When a nitrogen dangling bond with two Ga neighbours and one Al neighbour plus an added H atom, near the interface of Si3N4 grown on the polar faces of Al0.25Ga0.75N (depth 1.0 Å in the Al0.25Ga0.75N, N-polar (000-1) face against Si3N4, interface 2) is calculated with DFT (r2SCAN) (remark: one site in one model; a nearby site is lower; a lower state of another sort isn't counted; a lower structure may be missing; a form with H as a separate proton is probably lower; not checked against measurements), the binding energy of H relative to an interstitial H 5.8 Å into the Al0.25Ga0.75N, EF at the VBM of Al0.25Ga0.75N (positive = bound) is 0.66 eV.